{"compound": "amorphous InGaZnO4 of low density (5.53 g/cm³)", "system": "In atom (with a share of the trapped electrons; neighbours O at 2.10, 2.15, 2.18, 2.47 and 2.50 Å; nearest metal Zn at 2.94 Å; 4.96 Å from the defect) at interstitial H (charge -1; as a hydroxyl; nearest metals Zn at 2.5 Å, Ga at 2.6 Å, In at 2.7 Å, Zn at 2.8 Å and Ga at 3.0 Å)", "method": "HSE06 on r2SCAN geometries", "remark": "such values missed their lab check, which had only other elements; a learned potential made the glass; the structure isn't a minimum in HSE06; metals trap two of the electrons, and in HSE06 such forms are almost never as stable as charge +1; includes a lasting rearrangement of the glass", "¹¹⁵In NMR quadrupolar coupling parameter C_Q [MHz]": -181, "quadrupole asymmetry parameter η": 0.89}
{"compound": "C40 VSi2", "space_group": "P6222, hexagonal", "method": "RPBE", "remark": "not checked against measurements", "electron-phonon interaction constant lambda": 0.374, "λtr (∥ a)": 0.374, "transport electron-phonon coupling constant λtr along c": 0.392, "logarithmic mean phonon energy, ω_log [meV]": 31.6}
{"compound": "Nb in place of one Co atom 0.7 Å below the Si-terminated CoSi2(111) surface", "method": "rev-vdW-DF2", "remark": "this method missed its lab check on pure metals; the thin clean slab is slightly more stable with its upper planes slid", "ΔE for host + Nb(s) → host with Nb replacing one Co + Co(s, ferromagnetic) [eV]": 1.34, "energy of the impurity at this site relative to the same kind of site 3.8 Å deep (negative means more stable here) [eV]": -0.75}
{"compound": "shorted SrMoO3(001)/PbZr0.5Ti0.5O3(001)/SrMoO3(001) MFM stack (tetragonal P4mm ferroelectric, MoO2 electrode termination)", "system": "17 cation planes thick, ending in PbO, ordered alloy, cubic perovskite SrMoO3 strained to fit the film, abrupt single-domain model", "method": "RPBE on r2SCAN+rVV10 geometries", "remark": "the same calculation in HSE06 missed its lab check; sensitive to spin; carriers spilled into the film in r2SCAN+rVV10, so barriers and fields reflect a pinned band edge, not the interface", "electron injection barrier at the electrode from which the polarization points away [eV]": 0.70, "electron Schottky barrier height with polarization pointing toward the interface [eV]": -0.40, "p-type Schottky barrier with polarisation pointing away from the interface [eV]": 1.81, "hole SBH at the interface on the head side of the polarization vector [eV]": 2.90}